First-principles data

When C_Se in wurtzite cadmium selenide (P63mc, #186) (1/18 substitution) is calculated with DFT-PBEsol (remark: doubtful: the moment doesn't fit the electron count, so bands are partly filled on this k-mesh), the total spin magnetic moment of the cell is 1.25 μB and the maximum local spin moment is 0.456 μB. When In3Sc2La (P4/mmm, #123) is calculated with DFT-PBEsol, the frequency of the lowest Γ-point optical mode (negative values denote imaginary frequencies) is 72.44 cm^-1. We ran TM on a sheet of titanium ditelluride (P63mc, #186) (1L) (remark: doubtful: it includes the strain energy of another functional's geometry) and found that its formation energy from the elements is -0.7 eV/atom. We ran hybrid DFT (HSE06) on ordered Cd0.75Hg0.25Se (Amm2, #38) and found that its formation energy from the elements is -0.6 eV/atom.